{"formula": "surface step CH2CHCHCH* + O* → CH2CHCCH* + OH* on the (100) face of rhodium", "xc": "harmonic transition-state theory on r²SCAN+rVV10//rev-vdW-DF2", "remark": "the same calculation in rev-vdW-DF2 missed its lab check on barriers", "base-10 logarithm of the per-site forward rate constant in s⁻¹ at 200 °C and unit coverages": -0.5, "base-10 logarithm of the per-site forward rate constant in s⁻¹ at 300 °C and unit coverages": 1.8, "base-10 logarithm of the per-site forward rate constant in s⁻¹ at 400 °C and unit coverages": 3.5, "log10 k_b (s⁻¹ per site, unit coverages) at 300 °C": -2.0}
{"formula": "H-elimination step cyclo[CCCH2CH2CCCH2CH2]* → cyclo[CCCH2CH2CCCH2CH]* + H* on an Ir(100) slab", "xc": "harmonic transition-state theory on optB88-vdW//rev-vdW-DF2", "remark": "the same calculation in rev-vdW-DF2 missed its lab check on barriers", "log10(k_1/s⁻¹), forward step, T = 200 °C": 5.1, "log10(k_1/s⁻¹), forward step, T = 300 °C": 6.6, "log10(k_1/s⁻¹), forward step, T = 400 °C": 7.6, "log10 k_b (s⁻¹ per site, unit coverages) at 300 °C": 4.5}
{"formula": "RuO(C6H6)(a) → Ru(C6H6)(a) + O(a) on the Ru(0001) facet", "xc": "harmonic transition-state theory on r²SCAN+rVV10//rev-vdW-DF2", "remark": "the same calculation in rev-vdW-DF2 missed its lab check on barriers; an adsorbate's ring lies on the surface, and has nearly left its metal", "log10(k_1/s⁻¹), forward step, T = 200 °C": 9.1, "log10(k_1/s⁻¹), forward step, T = 300 °C": 9.9, "log10(k_1/s⁻¹), forward step, T = 400 °C": 10.5}
{"formula": "the reaction H2O* → OH* + H* on Mo(321) precovered with 1.2 C6H6 per nm²", "case": "1.67 nm² cell", "xc": "harmonic transition-state theory on optB88-vdW//rev-vdW-DF2", "remark": "the same calculation in rev-vdW-DF2 missed its lab check on clean surfaces' barriers", "log10(k_1/s⁻¹), forward step, T = 200 °C": 9.3, "log10(k_1/s⁻¹), forward step, T = 300 °C": 9.9, "log10(k_1/s⁻¹), forward step, T = 400 °C": 10.3, "log10 k_b (s⁻¹ per site, unit coverages) at 300 °C": -5.0}